Computed values

Calculations on a (11-20)-oriented NaGeP surface [P63mc] (9.0 Å thin film) with HSE yield a calculated band gap of 0.83 eV.

Calculations on HfZrMoGe2 [Cmmm] with PET-OMat-S (machine-learned potential) yield a formation enthalpy of -0.64 eV/atom.

Calculations on HfZr7N4 [P3m1] with PET-OMAD-S (machine-learned potential) yield a formation enthalpy of -1.38 eV/atom.

With LDA, we obtain for a neutral arsenic monovacancy in Sc6SiAs2Se3 [C2/m] (36-atom supercell, elemental reference states) (remark: doubtful: it includes the strain energy of another functional's geometry) a formation energy E_f of 3.82 eV.